First-principles data

Crystal	Space group	System	Theory	Result
Al2In2PAsSb2	Fmm2	-	r²SCAN	atomic volume 28 Å³/atom
AlNbW	I4mm	on the lattice of VWAl	GGA-PBEsol	intrinsic resistivity at 300 K 36 μΩ·cm